First-principles data

Calculations on In$_3$Pd$_2$Rh (P4/mmm, tetragonal) with DFT (r2SCAN) yield an E$_{form}$ of -0.54 eV atom⁻¹.